- Cl14 K6 V3 [P3]: r²SCAN+U+rVV10 energy above the hull (EAH) 73 meV atom⁻¹, ρ 2.31 g/cm³
- Ca1 H8 Mg2 Mn1 [P-3m1]: r²SCAN energy above the hull (EAH) 26 meV atom⁻¹, atomisation energy per atom 2.62 eV per atom, ρ 2.31 g/cm³